Simulation summary

| crystal | symmetry | system | functional | remark | result |
|---|---|---|---|---|---|
| orthorhombic MgCoAs | Pnma, #62 | (1 1 0) facet, d_slab = 10.1 Å | LDA | - | D(E) averaged from about 0.2 eV below to about 0.2 eV above E_F 0.706 states/eV per atom; spin polarisation near the Fermi level -16.78 %; max. atomic spin moment m_s 0.991 μ_B |
| monoclinic MgCd3Zn2Te5Se | Cm, #8 | - | r²SCAN | - | directionally averaged hole effective mass (harmonic mean) 0.304 m_0; mixing enthalpy with respect to Cm MgCd3Zn2Se6 and Cm MgCd3Zn2Te6 23.58 meV atom⁻¹ |
| rhombohedral Mg3Pd4Sb | R-3m, #166 | neutral V_{Mg} (8-fold site), 32-atom simulation cell, with respect to the elemental phases | r²SCAN | - | formation enthalpy 2.5 eV |
| tetragonal Zr4CuAs | P4/mcc, #124 | (1 0 1) facet, d_slab = 8.3 Å | HSE06 | doubtful: it includes the strain energy of another functional's geometry | surface energy σ 1.7 J/m2 |
| trigonal Mg3Y3PdGa2 | P31m, #157 | neutral Pd_{Ga}, 27-atom simulation cell, with respect to the elemental phases | GGA-PBEsol | - | formation enthalpy 0.0 eV |
| hexagonal RuBr3 | P6_3/mcm, #193 | neutral Cu_{i}, supercell size: 24 atoms | rVV10 | - | D(E) averaged from about 0.4 eV below to about 0.4 eV above E_F 0.695 states/eV per atom |
| tetragonal CaPtCuGa2 | I-4m2, #119 | - | r2SCAN+SOC | - | calculated E_g 0.0 eV |
| orthorhombic MgVO3 | Cmcm, #63 | N_{O} (2-fold site), 1 out of 24 | GGA-PBEsol | - | substitution energy 3.1 eV |
| orthorhombic CaPb2Te3 | Immm, #71 | (0 1 0) facet, d_slab = 12.8 Å | r²SCAN | - | electron affinity χ 3.0 eV |
| triclinic HfTa2Pt2S10 | P-1, #2 | As_{S} (next to 1 Hf and 2 Ta), 1 out of 20 | rVV10 | - | substitution energy 1.8 eV |
| tetragonal AgCu2BiF8 | I422, #97 | neutral Ag_{Cu}, supercell size: 24 atoms | SCAN+rVV10 | - | max. atomic spin moment m_s 0.771 μ_B |
| orthorhombic HfZr2Ti3Sn3 | Amm2, #38 | - | MACE-MPA-0 (machine-learned potential) | - | S-wave velocity of the polycrystalline material 2.474 km/s; elastic Debye temperature θ_D 300.5 K |